Compound  Case  Functional  Remark  Base-10 logarithm of the equilibrium fractional coverage of the intact adsorbate at 250 °C, without reactions
methylated amorphous SiO<sub>2</sub> with 2.8 Si-CH<sub>3</sub>/nm² and 1.4 OH/nm² (model of SiOCH)  tricarbonyl(trimethylenemethane)ruthenium adsorbed on a full inhibitor layer of pivalic acid (bound by tBuCOOH + OH* → C5H9O2* + H2O; 0.7 per nm²), 1.45 nm² cell, gas at 10 Pa  transition-state theory on ωB97M-V//r2SCAN+rVV10  not checked against measurements; one patch of a glass that a learned potential made; the slab may have a lower form; with estimated vibrations  -8.8